DFT results

[optB86b-vdW on r²SCAN geometries] Ru1 Ti1 [Pm-3m], Nb diffusing by the vacancy mechanism, substitutional on the Ti site, paired with V_Ti (remark: not checked against measurements; activation energies built on it missed their lab check): migration energy for three-dimensional diffusion = 2.96 eV, peak energy of the highest impurity–vacancy exchange step, measured from the most strongly bound impurity–vacancy pair = 2.96 eV